First-principles data

Formula & Space group & System & Method & Remark & Result \\
\hline
D022 TiAl3 & - & - & PBE & - & volume 15.9 Å³ per atom \\
RbC8 & P6/mmm & - & CHGNet 0.3.0 (machine-learned potential) & doubtful: it relaxed to a cell whose proportions differ from the given one's by over 8% & volume 15.2 Å³ per atom \\
NaAgClBr & R3m & biaxially strained by +1% in the (0001) plane & HSE06@PBE & - & calculated band gap 3.54 eV \\
Heusler TiCo2Sn & - & - & PET-OMat-S (machine-learned potential) & without LO-TO splitting & top optical phonon 224 cm⁻¹ \\
TiN & - & +3% uniaxial strain parallel to [001] & GFN1-xTB (tight binding) & without LO-TO splitting & top optical phonon 303 cm⁻¹ \\
ScInSi2O7 & C2 & - & PBEsol & - & volume 11.8 Å³ per atom \\
CaZrAg2Pb2 & P-62m & at 2 GPa & PBE0 & - & calculated band gap 0.85 eV \\
ordered W0.5Mo0.5S2 & - & isolated sheet, uniaxial strain εyy = +2%, y in-plane and ⊥ shortest lattice vector & HSE06 & - & electron affinity 3.99 eV \\